1. SnZnO2 (space group P4mm), at 0.5 GPa: r²SCAN+D3(BJ) relative change in volume ΔV/V_0 -1.611 %